First-principles data

Formula, Space group, Case, experimental value, Functional, Remark, Result
Mg4MnSe2Te3, Imm2, -, -, MACE-MPA-0 (machine-learned potential), not the ground state, energy of formation -0.88 eV/atom
YGaAl2N4, "Pmm2, #25", uniaxial strain ε = +2.4% along [010], -, MACE-MPA-0+D3(BJ) (machine-learned potential), -, lowest optical phonon at the zone centre (negative if imaginary) 108.5 cm⁻¹
Ta2W3Ge, "R-3m, #166", -, -, HSE06, -, energy of formation -0.09 eV/atom
AlGaN2, "P-4m2, #115", periodic 4/4 multilayer, -, GW (G₀W₀@HSE06), -, calculated band gap 4.45 eV
Ag3Pd, Pm-3m, -, -, r2SCAN, doubtful, density of states within about 0.2 eV of the Fermi level 0.247 states/eV per atom; mean Fermi velocity 9.818 10⁵ m/s
In4N3P, "Pm, #6", -, -, PBEsol, -, volume 17.6 Å³/atom
BaIr, "R-3m, #166", -, -, PBEsol, doubtful, Drude plasma energy (along c) 1.683 eV
Ge8SiC, "Imm2, #44", (001) in-plane biaxial strain of -3.6%, -, r2SCAN, without LO-TO splitting, top optical phonon 544 cm-1
Cs2Na3LiAsP, "Pm, #6", -, -, HSE06, -, mean distance from As to its 6 nearest neighbours 2.906 Å; mean distance from P to its 6 nearest neighbours 2.886 Å
Fe3Cu, "P6_3/mmc, #194", -, -, r2SCAN, -, lowest optical phonon at the zone centre (negative if imaginary) 74.83 cm⁻¹
AgTi4SnC2, "P-6m2, #187", -, -, PET-OMat-S (machine-learned potential), -, elastic constant C44 46.94 GPa; Poisson's ratio (Hill average) 0.279; longitudinal speed of sound in a polycrystal 5.837 km/s; transverse speed of sound in a polycrystal 3.231 km/s; elastic Debye temperature 437.7 K
In4Al2As3Sb3, "P3m1, #156", -, -, rev-vdW-DF2, -, energy of formation -0.16 eV/atom
K2ThCu2S4, "C2/m, #12", "biaxially strained by +1.5% in the (100) plane, cell otherwise fixed", -, r2SCAN, without LO-TO splitting, top optical phonon 307 cm-1
Y3Pd2Zn, "P4/mmm, #123", -, -, r2SCAN+SOC, -, calculated band gap 0.00 eV
1T-HfSe2, -, uniaxial strain ε = -1.6% along [11-20], "HfSe2 (P-3m1): electron mobility 1.589 cm²/(V s) (single crystal, Hall mobility, n-type, iodine-transported crystal, Hall effect)", PBEsol on HSE06 bands with spin–orbit coupling, -, "electron mobility at 300 K (mean over directions) 44.03 cm²/(V s); electron mobility at 300 K (along the stress) 75.48 cm²/(V s); electron mobility at 300 K (across the stress, on average) 28.31 cm²/(V s); hole mobility at 300 K (mean over directions) 108.9 cm²/(V s); hole mobility at 300 K (along the stress) 170.0 cm²/(V s); hole mobility at 300 K (across the stress, on average) 78.36 cm²/(V s)"
SrYSi4, "I-4m2, #119", with the lattice vectors of SrYAl4, -, r2SCAN, -, mean distance to the nearest neighbour 2.703 Å; mean distance from the Si site to its 3 nearest neighbours 2.540 Å